Computed values

SiH3 adsorbed on Si-terminated CoSi2(111) precovered with 0.7 iPr-dad per nm², 1.49 nm² cell, iPr-dad: 1,4-diisopropyl-1,4-diazabutadiene by rev-vdW-DF2 => closest Si(ads)–Co(surf) contact 2.36 Å, nearest-neighbour distance from adsorbate Si to surface Si 2.87 Å, intra-adsorbate Si–H bond length 1.51 Å